Simulation summary

r²SCAN+D4 predicts that ZrTe₃ (zirconium tritelluride) [P2₁/m] has a light transmittance τv of a layer of thickness 10 nm under daylight illumination of 47 %, a width of the spectral range with hyperbolic behavior of 0.25 eV, a chroma √(a*² + b*²) of 3, a L* value of 67, an a* of 3 and a b* color value (+ yellow, − blue) of 1.

r²SCAN+rVV10 predicts that Ga₂BiSb [I4̄2d] has a light transmittance τv of a layer of thickness 10 nm under daylight illumination of 32 %, a localized surface plasmon resonance quality factor −ε1/ε2 at 633 nm of 0.00, a 633 nm reflectivity of 46 %, a variation of reflectance R with polarisation at 633 nm of 2 points and a color coordinate difference a* − b* of 4.0.

r²SCAN+rVV10 gives Hg₄TeSeS₂ [I4̄2m] a light transmittance τv of a layer of thickness 10 nm under daylight illumination of 47 %, a localized surface plasmon resonance quality factor −ε1/ε2 at 633 nm of 0.00, a 633 nm reflectivity of 32 % and a variation of reflectance R with polarisation at 633 nm of 1 points.

r²SCAN gives famatinite Cu₃SbS₄ a light transmittance τv of a layer of thickness 10 nm under daylight illumination of 57 %, a localized surface plasmon resonance quality factor −ε1/ε2 at 633 nm of 0.00, a 633 nm reflectivity of 28 %, a variation of reflectance R with polarisation at 633 nm of 5 points, a mean imaginary relative permittivity ε″ due to interband transitions in the 800–2500 nm range of 11.5 and a volume-normalized absorption cross-section of a small spherical particle in water, averaged over λ = 700–1350 nm of 7.3 μm² per μm³.